When an O atom (bonded to 2 Ga and 1 Zn; 2.80 Å from the defect) at interstitial H (charge -1; as H on metal; nearest metals In at 1.7 Å, Zn at 2.5 Å, Ga at 2.7 Å, Ga at 2.7 Å and Ga at 3.6 Å) in amorphous InGaZnO4 cooled from the melt at 3 K/ps is calculated with LAK on r2SCAN geometries (remark: such values missed their lab check; a learned potential made the glass; usually not the lowest form at this charge; includes a lasting rearrangement of the glass), the quadrupole coupling C_Q of ¹⁷O is 4.41 MHz.